Q: What does vdW-DF2 give for the P_O defect (4-fold site) in Ba3MoO6 (C2/m) (on 1 of 18 sublattice sites)?
A: The calculated max. energy gap near EF is 0.775 eV and the calculated E_gap (HOMO-LUMO) is 0.775 eV.

Q: What does GW (G0W0 from PBEsol) give for a neutral Se vacancy (site 2 of 7) in WMo3SSe7 (P3m1) (36-atom cell)?
A: The calculated max. energy gap near EF is 1.004 eV and the calculated E_gap (HOMO-LUMO) is 1.004 eV.